Calculated properties

Compound & Space group & Method & Result \\
\hline
ZnIr$_4$Sc$_3$ & R-3m & DFT (r2SCAN) & mean Bader basin volume (Sc) 9.1 Å³; mean Bader basin volume (Ir) 21.9 Å³; mean Bader basin volume (Zn) 11.2 Å³ \\
Rh$_3$MgY$_4$O$_{12}$ & P-1 & DFT (r2SCAN) & net magnetic moment 0.05 μB/atom \\
SrCs$_2$H$_4$ & I4/mmm & r²SCAN+rVV10 & volume 25.5 Å³/atom \\
Rh$_3$Ni$_2$V$_4$ & C2/m & DFT (r2SCAN) & electrons per atom (filled shells, V 3d) 3.9; band centre from the Fermi level (filled shells, V 3d) -2.02 eV; electrons per atom (filled shells, Ni 3d) 8.8; band centre from the Fermi level (filled shells, Ni 3d) -2.14 eV; electrons per atom (filled shells, Rh 4d) 8.3; band centre from the Fermi level (filled shells, Rh 4d) -3.35 eV \\
niobium oxytriiodide & C2 & r²SCAN + SOC & valence spin splitting 24 meV; valence spin splitting coefficient α 0.46 eV Å; conduction spin splitting 7 meV \\
Ru$_6$TaHf$_5$ & Immm & DFT (r2SCAN) & absorption of a small sphere in water (400 to 700 nm) 9.7 μm²/μm³; absorption of a small sphere in water (700 to 1350 nm) 5.4 μm²/μm³ \\
AlAg$_4$La & Cmmm & DFT (r2SCAN) & unscreened plasma energy of free electrons 4.83 eV; least unscreened plasma energy over polarisations 4.13 eV; lowest plasmon 9.97 eV; plasmonic quality −ε1/ε2 at 633 nm 0.87; sunlight absorbed by an opaque piece 33 %; daylight through a 10 nm film 41 % \\
FeCuSr$_2$O$_6$ & P4/mmm & hybrid DFT (HSE06) & calculated band gap 0.00 eV \\